Simulation summary

When the reaction O(surface) + Cl2(g) → 2 Cl(surface) + 1/2 O2(g) on rearranged, initially bare β-Ga2O3(010) with 5.1 O/nm² each replaced by 2 Cl (1.37 nm² surface cell) is calculated with r²SCAN+rVV10 (remark: not checked against measurements; a rebuilt layer, which a real surface needn't reach), the mean reaction energy (from zero up to this coverage) is -1.40 eV.